{"compound": "triclinic Si20H46N2O2Zn2", "space_group": "P-1, No. 2", "method": "SevenNet-l3i5+D3(BJ) (machine-learned potential)", "remark": "doubtful: it relaxed to a cell whose proportions differ from the given one's by over 8%", "V/N [Å³ per atom]": 12.7}